First-principles data

Compound, Symmetry, System, observed, Functional, Remark, Result
CaCo₂SiSb, "Fmm2, no. 42", -, -, SevenNet-l3i5 (machine-learned potential), -, volume 17.2 Å³/atom
WVMoCr, "P4mm, no. 99", -, -, r2SCAN, -, volume 14.0 Å³/atom
cadmium aluminum sulfide (CdAl₂S₄), "P4̄2m, no. 111", -, "CdAl2S4 (thiogallate, I-4): density 3.06 g/cm³", HSE06, -, density 3.082 g/cc; mean nearest-neighbor separation 2.309 Å; lattice parameter along the a axis 5.204 Å; unit cell dimension c 5.861 Å; mean distance between the cadmium site and the 4 closest atoms 2.531 Å
MgGeSe2, P-3m1, -, -, PBEsol, -, formation energy from the elements -0.69 eV per atom
Ag₂CdVTe₄, "I4̄2m, no. 121", -1% strain applied along the [001] axis, -, N12, -, volume 31.0 Å³/atom
Hf₂PtS₆, "P3̄m1, no. 164", +2% strain applied along the [112̄0] axis, -, rVV10, -, frequency of the lowest Γ-point optical mode (negative values denote imaginary frequencies) 21.56 cm^-1
NbAg4, I4/m, -3% biaxial strain in the (001) plane, -, BEEF-vdW, -, computed band gap 0.00 eV
MnCdZnO3, P-3m1, on the lattice of MgCdZnO3, -, r2SCAN, without LO-TO splitting, highest-frequency Γ mode without LO–TO splitting 536 cm^-1